According to DFT (r2SCAN), the (11-20) surface of AlB2-type HfB2 (space group P6/mmm) (4.7 Å film) has a work function Φ of 4.26 eV. Experiment gives HfB2 (P6/mmm) a work function of 3.6 eV (298 K). At the vdW-DF-C09 level, a (0001) thin film of Co (~14 Å thick, outermost Co replaced by Ag) shows a work function Φ of 4.94 eV. According to DFT (PBEsol), the (110) rock-salt SnSe surface (space group #225) (10.5 Å slab) has a work function Φ of 4.08 eV. Experimentally, SnSe (Pnma) has a work function of 3.9 eV. According to DFT-LDA, the (111) Al3Zn surface (space group #221) (7.0 Å slab) has a work function Φ of 4.28 eV. According to DFT (PBE), the (11-20) ordered Zr0.25Ti0.75N surface (space group #166) (4.6 Å slab) has a work function Φ of 3.12 eV. According to r2SCAN+D3(BJ)-ATM, a two-dimensional crystal of TaWSe4 (space group #12) (1 layer thick) has a work function Φ of 5.43 eV. According to DFT (PBE), a (10-10) thin film of NbN (~8 Å thick, outermost Nb replaced by Ta) has a work function Φ of 3.97 eV. According to DFT (r2SCAN), an In substitutional on Sn (In_Sn) in a sheet of TiSn2Se6 (substituted fraction x = 1/6) has a work function Φ of 6.16 eV.